Computed values

* AgCuIn (space group I4mm): GGA-PBE V/N 17.6 A^3/atom
* Zn<sub>6</sub>P<sub>3</sub>As (space group R-3m): PET-MAD-S 1.6 (machine-learned potential) G<sub>Hill</sub> 38.73 GPa, modulus of elasticity (Hill average) 99.34 GPa, elastic tensor component C<sub>11</sub> 134.9 GPa, elastic tensor component C<sub>12</sub> 54.97 GPa, elastic tensor component C<sub>13</sub> 42.48 GPa, elastic tensor component C<sub>33</sub> 135.8 GPa